Calculated properties

Within DFT-HSE06, monoclinic hafnium vanadium molybdenum oxide (HfV₂MoO₁₀) in Pc is found to have a computed band gap E_g of 3.5 eV. Within DFT-r2SCAN, tetragonal indium aluminum arsenide (In₄Al₅As₉) in I4̄m2 is found to have a theoretical density of 4.65 g cm⁻³ and an energy above the convex hull of competing phases of 16 meV per atom. Within DFT-r2SCAN, the (1 0 0) surface of orthorhombic hafnium iridium arsenide (HfIrAs) in Pnma is found to have a work function of 3.7 eV. Within DFT-r2SCAN, the (001) surface of Y2AcSeS3 in Cmcm is found to have a surface formation energy of 0.7 J m-2. Within DFT-r2SCAN, the (103) surface of Fe2Rh3Pd in P4/mmm is found to have a work function of 4.8 eV. Within r2SCAN+U, monoclinic nickel manganese oxide (Ni₃MnO₅) in C2/m is found to have a theoretical density of 5.82 g cm⁻³ and an energy above the convex hull of competing phases of 40 meV per atom. an orthorhombic In₄AsP₃(1 2 4) slab in Amm2 was studied in r2SCAN+rVV10, where its surface formation energy equals 0.8 J m-2. Within DFT-r2SCAN, Ca3Y7Ge6 in P312 is found to have a V/N of 26 Å³ per atom. Within r2SCAN+U+rVV10, an orthorhombic VSbO₅(0 1 0) slab in Pnma (remark: with the H2O split) is found to have a H₂O adsorption energy (ΔE_ads) at a cationic metal or metalloid center of -1.29 eV and an adsorption energy difference (H₂O minus NH₃) at a metal or metalloid cation site of 0.49 eV. Within HSEsol, cubic Mg₂₆GeSe₂₇ in F4̄3m is found to have a computed band gap E_g of 1.9 eV. a tetragonal intermetallic Fe₂MnAl(1 0 0) slab in I4/mmm was studied in DFT-r2SCAN, where its surface formation energy equals 1.9 J m-2. GeSe in R3m was studied in HSE06+D3, where its net magnetization equals 0.0 Bohr magnetons per atom. Within r2SCAN+rVV10, triclinic Cs₃K(TeO₃)₂ in P1̄ is found to have an E_form of -1.7 eV per atom. orthorhombic GaRhSiO₅ in Pnnm was studied in DFT-r2SCAN, where its V/N equals 12 Å³ per atom. Within r2SCAN+U, ScV5O14 in P4/n is found to have an E_form of -2.5 eV per atom. Within DFT-r2SCAN, tetragonal scandium titanium iron germanide (ScTiFe₄Ge₂) in P4/mmm is found to have an E_form of -0.1 eV per atom.